Computed values

MACE-MPA-0 (machine-learned potential) gives CoAu2SnIn (P3m1) a lowest optical phonon at the zone centre (negative if imaginary) of 56.73 cm⁻¹.
HSE gives ZnPt4Cr (P4/mmm) (remark: not the ground state; doubtful) a lowest optical phonon at the zone centre (negative if imaginary) of 50.88 cm⁻¹.
GGA-PBEsol predicts that Ga2CuNiZn4 (P4/mmm) has a lowest optical phonon at the zone centre (negative if imaginary) of -74.84 cm⁻¹.
GAM gives Al2NiMn (P4/mmm) a lowest optical phonon at the zone centre (negative if imaginary) of 183.8 cm⁻¹.
MACE-MPA-0+D3(BJ) (machine-learned potential) gives C10H20N6NiO8S2 (P-1) (2 GPa) a lowest optical phonon at the zone centre (negative if imaginary) of 69.16 cm⁻¹.
GGA-PBEsol gives RuSc4 (R-3m) a lowest optical phonon at the zone centre (negative if imaginary) of 112.0 cm⁻¹, a reflectance at 589 nm of 49.88 %, a refractive index at 589 nm of 3.577, an extinction coefficient at 589 nm of 2.757, a refractive index at 193 nm of 0.893 and an extinction coefficient at 193 nm of 1.941.
SevenNet-0 (machine-learned potential) gives AlInMgSe4 (I-4) a lowest optical phonon at the zone centre (negative if imaginary) of 62.77 cm⁻¹.
SevenNet-0 (machine-learned potential) predicts that AlCu2Co3 (C2/m) has a lowest optical phonon at the zone centre (negative if imaginary) of 106.5 cm⁻¹.
r²SCAN predicts that PaRu2In (Fm-3m) has a lowest optical phonon at the zone centre (negative if imaginary) of 108.6 cm⁻¹.
GGA-PBEsol gives AuLaCaSSe2 (Cmcm) a lowest optical phonon at the zone centre (negative if imaginary) of 37.14 cm⁻¹.
PET-MAD-S 1.6 (machine-learned potential) gives Ca4ZnTe5 (R-3m) a lowest optical phonon at the zone centre (negative if imaginary) of 16.80 cm⁻¹.
GGA-PBEsol predicts that Pt3Co (Cmmm) has a lowest optical phonon at the zone centre (negative if imaginary) of 69.45 cm⁻¹.
PET-MAD-S 1.6 (machine-learned potential) gives Cd6ZnS3Te4 (R3m) a lowest optical phonon at the zone centre (negative if imaginary) of 14.62 cm⁻¹.
GGA-PBEsol gives AlIrTiCa (P4/nmm) a lowest optical phonon at the zone centre (negative if imaginary) of 16.00 cm⁻¹.
r²SCAN gives SnTi3N (Cmcm) a lowest optical phonon at the zone centre (negative if imaginary) of 99.92 cm⁻¹.
PET-MAD-S 1.6 (machine-learned potential) gives AlAg7 (P-1) a lowest optical phonon at the zone centre (negative if imaginary) of 58.73 cm⁻¹.
GGA-PBEsol gives Al2Ir3Ta (P6_3/mmc) a lowest optical phonon at the zone centre (negative if imaginary) of 58.49 cm⁻¹.
GGA-PBEsol gives Al2GaP3 (P3m1) a lowest optical phonon at the zone centre (negative if imaginary) of 78.49 cm⁻¹, a mean electronic relative permittivity of 9.062, a long-wavelength refractive index (mean over directions) of 3.010 and a birefringence (extraordinary less ordinary index) of -0.015.
rev-vdW-DF2 predicts that ordered NbS0.5Se1.5 (P3m1) has a lowest optical phonon at the zone centre (negative if imaginary) of 17.89 cm⁻¹.
PET-OMat-S (machine-learned potential) gives LuCu2Ni2In (P-4m2) a lowest optical phonon at the zone centre (negative if imaginary) of 68.97 cm⁻¹.
PET-MAD-S 1.6 (machine-learned potential) gives AgBaBr6 (R-3m) a lowest optical phonon at the zone centre (negative if imaginary) of -52.70 cm⁻¹.
GGA-PBEsol gives MoBaO4 (I4_1/amd) a lowest optical phonon at the zone centre (negative if imaginary) of 65.21 cm⁻¹, a mean electronic relative permittivity of 3.206, a long-wavelength refractive index (mean over directions) of 1.790 and a birefringence (extraordinary less ordinary index) of 0.133.
PET-OMat-S (machine-learned potential) predicts that NbAg3S3Se (R3m) has a lowest optical phonon at the zone centre (negative if imaginary) of 45.63 cm⁻¹.
r²SCAN predicts that AgC5N6H3 (P21/c) (+2.4% uniaxial strain along [001], other dimensions held) has a lowest optical phonon at the zone centre (negative if imaginary) of 17.63 cm⁻¹, a mean electronic relative permittivity of 3.423 and a long-wavelength refractive index (mean over directions) of 1.850.